First-principles data

DFT-PBE run on L10 NiAu(110) surface, t_film = 6.3 Å finished: E_vac − E_F = 5.12 eV
DFT-PBEsol run on Ti2VPt in Fm-3m, Zn substituting for Pt, 1 in 8 finished: substitution energy = 2.15 eV